Formula; Case; Functional; Remark; Result
clean Mo(110) surface; "C atom (in CO; bonded to O, and to 3 Mo of the surface) of reacted CO2 (split into O (on Mo) and CO (on Mo)), surface coverage 0.89 nm⁻²"; PBEsol ΔSCF on r²SCAN+rVV10 geometries; other products may be lower; core-level C 1s binding energy (from the Fermi level, calibrated to one measured line) 284.92 eV
amorphous Al2O3 with 7.2 OH per nm²; "C atom (in C2H5; bonded to 3 H and C) of reacted ZnEt2 (split into C2H5Zn (on O) and C2H5 (on Al)), coverage 0.45 per nm²"; r²SCAN ΔSCF on r²SCAN+rVV10 geometries; "its lab check passed, but had no case like this; one small patch, and a learned potential made the glass; the surface is metastable, as it has a lower form; other products may be lower"; core-level C 1s binding energy (from the vacuum level of the adsorbate-free surface, calibrated to one measured line) 289.45 eV
hydroxylated wurtzite ZnO(0001) with a bridging OH density of 5.6 × 10¹⁴ cm⁻²; "C atom (in C3H9Si; bonded to 3 H and Si; one of 3 alike) of the adsorbed product of the step O-H* + SiMe3(NMe2) → O-SiMe3* + HNMe2, surface coverage 0.92 nm⁻²"; r²SCAN ΔSCF on r²SCAN+rVV10 geometries; "its lab check passed, but had no case like this; the slab has an unscreened polarization field; the slab's own field lowers the top's lines by roughly 0.2 eV against the substrate's; the product may have lower forms"; core-level C 1s binding energy (from the vacuum level of the adsorbate-free surface, calibrated to one measured line) 287.83 eV
α-cristobalite SiO2(101) with 4.9 single silanols per nm²; "C atom (in C4H12NSi; bonded to 3 H and C; one of 3 alike) of the adsorbed product of the step O-H* + SiH2(NHtBu)2 → O-SiH2(NHtBu)* + tBuNH2, coverage 0.61 per nm²"; PBEsol ΔSCF on r²SCAN+rVV10 geometries; "its lab check passed, but had no case like this; the product may have lower forms"; core-level C 1s binding energy (from the vacuum level of the adsorbate-free surface, calibrated to one measured line) 290.30 eV
clean (110) surface of RuAl; "C atom (bonded to 2 H, N and C; C-N 1.46 Å, C-C 1.52 Å) of intact adsorbed SiH3(NEt2), surface coverage 1.00 nm⁻²"; PBEsol ΔSCF on r²SCAN+rVV10 geometries; "its lab check passed, but had no case like this; at best metastable, as a reacted form is lower"; core-level C 1s binding energy (from the Fermi level, calibrated to one measured line) 285.58 eV
gaseous tris(methylcyclopentadienyl)scandium (Sc(MeCp)3); "C atom (bonded to H, 2 C and Sc; C-C 1.41 Å, C-Sc 2.67 Å; one of 6 alike), gas phase, single molecule"; r²SCAN ΔSCF on r²SCAN+rVV10 geometries; its lab check passed, but lacked some of these elements; "core-level C 1s binding energy (from the vacuum level, calibrated to one measured line) 289.20 eV; core-level C 1s binding-energy shift (relative to C bonded to 4 H in gaseous CH4) -1.64 eV; initial-state part of the C 1s shift (relative to C bonded to 4 H in gaseous CH4) 0.27 eV; final-state (screening) part of the C 1s shift (relative to C bonded to 4 H in gaseous CH4) -1.91 eV"
pristine (-111) facet of m-ZrO2; "C atom (in CHO2; bonded to H and 2 O) of reacted HCOOH (split into CHO2 (on Zr) and H (on O)), surface coverage 0.75 nm⁻²"; PBEsol ΔSCF on r²SCAN+rVV10 geometries; "its lab check passed, but had no case like this; other products may be lower; less sure, as electrons probably drifted into a level that the hole pulls down"; core-level C 1s binding energy (from the vacuum level of the adsorbate-free surface, calibrated to one measured line) 293.73 eV
gaseous 1-methoxy-2-methyl-2-propanol (Hmmp); "C atom (bonded to 3 H and C; one of 2 alike), gas phase, single molecule"; PBEsol ΔSCF on r²SCAN+rVV10 geometries; -; "core-level C 1s binding energy (from the vacuum level, calibrated to one measured line) 290.33 eV; core-level C 1s binding-energy shift (relative to C bonded to 4 H in gaseous CH4) -0.51 eV"